## a-InGaO (In:Ga = 2:1), In atom (bonded to 5 O at 2.10 to 2.24 Å), defect-free quenched configuration #8
r2SCAN with semicore states results
remark: such values missed their lab check, which had only other elements; a learned potential made the glass
indium-115 quadrupolar coupling C_Q: 302 MHz

## amorphous In-Ga-Zn oxide (In:Ga:Zn = 10:1:1), In atom (bonded to 5 O; 3.80 Å from the defect) at interstitial H (charge -1; as a hydroxyl; nearest metals Ga at 2.4 Å, In at 2.6 Å, In at 2.7 Å, In at 2.7 Å and In at 3.2 Å)
r²SCAN results
remark: such values missed their lab check, which had only other elements; a learned potential made the glass; metals trap two of the electrons, and in HSE06 such forms are almost never as stable as charge +1; includes a lasting rearrangement of the glass; the sign means little, as η is near 1
indium-115 quadrupolar coupling C_Q: 202 MHz
η (EFG): 0.91

## a-InGaO (In:Ga = 1:1), In atom (bonded to 5 O; 3.89 Å from the defect) at an O vacancy holding one H (charge +1; as H on metal; the missing O was bonded to 3 Ga; nearest metals Ga at 1.7 Å, Ga at 2.0 Å, Ga at 2.3 Å, Ga at 3.3 Å and In at 3.5 Å)
LAK on r2SCAN geometries results
remark: such values missed their lab check, which had only other elements; a learned potential made the glass
indium-115 quadrupolar coupling C_Q: -275 MHz

## a-In₂O₃, In atom (bonded to 5 O; 3.51 Å from the defect) at interstitial H (charge -1; as H on metal; nearest metals In at 1.9 Å, In at 2.1 Å, In at 2.9 Å, In at 3.3 Å and In at 3.4 Å)
LAK on r2SCAN geometries results
remark: such values missed their lab check, which had only other elements; a learned potential made the glass; usually not the lowest form at this charge; the sign means little, as η is near 1
indium-115 quadrupolar coupling C_Q: 139 MHz

## amorphous mixed oxide of indium, gallium and zinc in the atomic proportions 2:1:2, In atom (bonded to 5 O; to 6 O without the defect; 3.82 Å from the defect) at an O vacancy holding two H (charge +2; as one H on metal and a hydroxyl; the missing O was bonded to 3 In and 1 Zn; nearest metals Zn at 1.9 Å, In at 2.1 Å, In at 2.2 Å, Ga at 3.7 Å and In at 3.8 Å)
r²SCAN results
remark: such values missed their lab check, which had only other elements; a learned potential made the glass; the sign means little, as η is near 1
indium-115 quadrupolar coupling C_Q: -337 MHz
η (EFG): 0.92

## a-InGaZnO₄ (cooling rate 3 K/ps), In atom (bonded to 6 O; to 5 O without the defect; 2.85 Å from the defect) at interstitial H (charge -1; as a hydroxyl; nearest metals Ga at 2.4 Å, Zn at 2.4 Å, In at 2.5 Å, In at 2.8 Å and Ga at 3.3 Å)
LAK on r2SCAN geometries results
remark: such values missed their lab check, which had only other elements; a learned potential made the glass; it may ionize in a larger cell; metals trap two of the electrons, and in HSE06 such forms are almost never as stable as charge +1; includes a lasting rearrangement of the glass
indium-115 quadrupolar coupling C_Q: -189 MHz

## amorphous mixed oxide of indium, gallium and zinc in the atomic proportions 3:2:1, In atom (bonded to 6 O at 2.12 to 2.31 Å), defect-free quenched configuration #5
LAK on r2SCAN geometries results
remark: such values missed their lab check, which had only other elements; a learned potential made the glass
indium-115 quadrupolar coupling C_Q: -152 MHz

## amorphous mixed oxide of indium, gallium and zinc in the atomic proportions 5:1:3, In atom (bonded to 6 O; 3.52 Å from the defect) at an O vacancy holding one H (charge -1; as H on metal; the missing O was bonded to 2 In and 2 Zn; nearest metals In at 1.6 Å, In at 2.0 Å, Zn at 2.1 Å, Zn at 3.2 Å and Zn at 3.5 Å)
HSE06 on r2SCAN geometries results
remark: such values missed their lab check, which had only other elements; a learned potential made the glass; metals trap two of the electrons, and in HSE06 such forms are almost never as stable as charge +1
indium-115 quadrupolar coupling C_Q: -212 MHz

## amorphous In-Zn oxide (In:Zn = 2:1), In atom (bonded to 6 O; to 4 O without the defect; 3.94 Å from the defect) at an O vacancy holding one H (charge +1; as H on metal; the missing O was bonded to 3 In; nearest metals In at 2.0 Å, In at 2.3 Å, In at 3.4 Å, In at 3.6 Å and In at 3.8 Å)
r²SCAN results
remark: such values missed their lab check, which had only other elements; a learned potential made the glass
indium-115 quadrupolar coupling C_Q: 250 MHz
η (EFG): 0.20

## amorphous mixed oxide of indium, gallium and zinc in the atomic proportions 1:3:6, In atom (bonded to 5 O and 1 H; to 5 O without the defect; 2.23 Å from the defect) at interstitial H (charge -1; as H on metal; nearest metals Zn at 1.6 Å, In at 2.2 Å, Zn at 2.6 Å, Ga at 2.7 Å and Ga at 3.1 Å)
HSE06 on r2SCAN geometries results
remark: such values missed their lab check, which had only other elements; a learned potential made the glass; usually not the lowest form at this charge; includes a lasting rearrangement of the glass
indium-115 quadrupolar coupling C_Q: 183 MHz

## amorphous mixed oxide of indium, gallium and zinc in the atomic proportions 1:4:1, In atom (bonded to 6 O at 2.14 to 2.24 Å), defect-free quenched configuration #8
r2SCAN with semicore states results
remark: such values missed their lab check, which had only other elements; a learned potential made the glass
indium-115 quadrupolar coupling C_Q: -138 MHz

## amorphous In-Ga-Zn oxide (In:Ga:Zn = 1:2:1), In atom (bonded to 6 O; 3.66 Å from the defect) at interstitial H (charge +1; as a hydroxyl; nearest metals Ga at 2.3 Å, In at 2.6 Å, Ga at 2.8 Å, Ga at 2.8 Å and Ga at 2.9 Å)
HSE06 on r2SCAN geometries results
remark: such values missed their lab check, which had only other elements; a learned potential made the glass
indium-115 quadrupolar coupling C_Q: 132 MHz